[CCSD(T)//ωB97X-D3(BJ)] Cl atom elimination from NbFCl₃ upon gas-phase electron capture to leave the NbFCl₂⁻ anion (remark: not checked against measurements): E_th (thermochemical, 0 K) = 2.31 eV
[r2SCAN-D4//ωB97X-D3(BJ)] the gas-phase ion-pair formation e⁻ + SnCl3(OPh) → SnCl3⁻ + OPh⁺ + e⁻ (remark: not checked against measurements): E_th (thermochemical, 0 K) = 6.89 eV
[B2GP-PLYP-D3(BJ)//ωB97X-D3(BJ)] electron-induced loss of a singly charged fluorine cation from gas-phase ZrH₂F₂ leaving neutral ZrH₂F and 2 free electrons (remark: not checked against measurements): E_th (thermochemical, 0 K) = 24.28 eV
[PBE0-D3(BJ)//ωB97X-D3(BJ)] gas-phase dissociative ionization e⁻ + Ru(MeCp)H → Ru(MeCp) + H⁺ + 2 e⁻ (remark: not checked against measurements): E_th (thermochemical, 0 K) = 16.75 eV
[ωB97M-V//ωB97X-D3(BJ)] the gas-phase ion-pair formation e⁻ + Si3Cl8 → SiCl3SiCl2SiCl2⁺ (rearranged) + Cl⁻ + e⁻, parent molecule: octachlorotrisilane (remark: not checked against measurements): E_th (thermochemical, 0 K) = 7.88 eV
[r2SCAN-D4//ωB97X-D3(BJ)] gas-phase DEA reaction CHFI₂ + e⁻ → CFI₂ + H⁻ (remark: not checked against measurements): E_th (thermochemical, 0 K) = 3.08 eV
[PBE0-D3(BJ)//ωB97X-D3(BJ)] electron-induced loss of a singly charged bromine cation from gas-phase CFBr₂ leaving neutral CFBr and 2 free electrons (remark: not checked against measurements): E_th (thermochemical, 0 K) = 13.93 eV
[CCSD(T)//ωB97X-D3(BJ)] the gas-phase dissociative ionization e⁻ + GaCl3(NH3) → GaCl2(NH3)⁺ + Cl + 2 e⁻ (remark: not checked against measurements): E_th (thermochemical, 0 K) = 11.15 eV